crystal & space group & case & method & mean nearest-neighbour distance [Å] & average of the 2 shortest interatomic distances from the Se site [Å] \\
\hline
C23H12F3NO6Se4 & P-1, no. 2 & on the lattice of C23H12F3NO6S4 & rVV10 & 1.277 & 1.916 \\